DFT results

Crystal & Symmetry & Case & Functional & Remark & Result \\
\hline
ScCu$_{8}$Sn$_{3}$ & P3m1, #156 & neutral hydrogen interstitial, 36-atom simulation cell & DFT-r2SCAN & - & largest shift of a host atom 0.137 Å \\
Na$_{4}$GaI$_{5}$ & C2/m, #12 & - & DFT-PBEsol & without LO-TO splitting & top optical phonon 151 cm-1 \\
Mn2TiS4 & C2/m & (010) surface, 8.2 Å film & HSE03 & doubtful & work function 5.27 eV \\
Zn3Hg5Se4Te4 & P1 & - & DFT-HSE06 & - & theoretical band gap 0.63 eV \\
Mo4SSe5Te2 & P1 & neutral S-on-Mo antisite (site 1 of 4), 24-atom cell & MS-B86bl & - & theoretical widest gap near the Fermi level 0.269 eV \\
SnGe3Te4 & Pm & Al substituting for Ge (site 2 of 3), 1 in 12 & DFT-HSE06 & - & theoretical gap between filled and empty levels 0.000 eV \\
La2Cu3Al & P63/mmc & (10-10) surface, 14.4 Å film & DFT-r2SCAN & - & work function 2.26 eV \\
Au$_{3}$Cu$_{5}$Sn$_{8}$ & P$\bar{3}$m1, #164 & neutral copper on the gold site (site 1 of 2), 48-atom simulation cell & DFT (LDA) & - & density of states within about 0.4 eV of the Fermi level 0.352 states/eV per atom \\